Calculated properties

| crystal | case | method | remark | closest bonding distance of adsorbate Co to surface Rh [Å] | largest adsorption-induced change in Co-C bond length [Å] | largest change in C–C bond distance upon adsorption [Å] | largest adsorption-induced change in C-H bond length [Å] |
|---|---|---|---|---|---|---|---|
| CoCp2 adsorbed on bare Rh(111) | coverage 1.01 per nm², intact | r2SCAN+rVV10 | partly dissociated, with a bond stretched by over 18% | 2.39 | 2.544 | 0.083 | 0.045 |